BaTiO3/BaSnO3 superlattice (perovskite structure, (110) orientation), repeating sequence of 3 then 1 cation planes, unstressed cell
functional: r2SCAN+rVV10
remark: not checked against measurements
formation energy relative to 0.75 perovskite BaTiO3 + 0.25 perovskite BaSnO3: 0.6 meV per formula unit